Computed values

Within r2SCAN, tetragonal Al5Ni2Ta (space group No. 139) is found to have a work of adhesion to Ru(0001) by r2SCAN of 4.33 J/m², an energy of the interface with Ru(0001) by r2SCAN of 0.03 J/m² and a wetting ratio with Ru(0001) by r2SCAN of 0.77.
orthorhombic NiNdGe3 (space group No. 65) (partner: Ru(0001), face: (0 1 0)) was studied in r2SCAN, where its work of adhesion to Ru(0001) by r2SCAN equals 3.73 J/m², its wetting ratio with Ru(0001) by r2SCAN equals 0.663 and its energy of the interface with Ru(0001) by r2SCAN equals 0.82 J/m².